{"compound": "α-Al2O3", "system": "H_i-Y_Al, charge 0, spin 1/2, about C1 symmetry, nucleus: O with 3 Al at 1.87 to 1.94 Å, 1 H at 2.03 Å and 1 Y at 2.29 Å, 2.03 Å from the atom with the most spin", "method": "HSE06", "remark": "this charge is never the stable one", "principal component of A(¹⁷O) with the smallest absolute value [MHz]": -35.1, "intermediate-magnitude principal value of the ¹⁷O hyperfine tensor [MHz]": -35.2, "¹⁷O A-tensor eigenvalue of largest magnitude [MHz]": -70.9, "core correction A1c to the ¹⁷O Fermi-contact hyperfine coupling [MHz]": 9.04}
{"compound": "monoclinic HfO2", "space_group": "P21/c", "system": "Sr on Hf's site next to a vacancy of O, charge -1, spin 1/2, on the O site with 3 Hf at a mean 2.08 Å, about C1 symmetry, nucleus: O with 4 Hf at 2.17 to 2.28 Å, 2.18 Å from the atom with the most spin", "method": "HSE06", "principal component of A(¹⁷O) with the smallest absolute value [MHz]": -17.2, "intermediate-magnitude principal value of the ¹⁷O hyperfine tensor [MHz]": -17.6, "¹⁷O A-tensor eigenvalue of largest magnitude [MHz]": -34.7, "core correction A1c to the ¹⁷O Fermi-contact hyperfine coupling [MHz]": 3.69}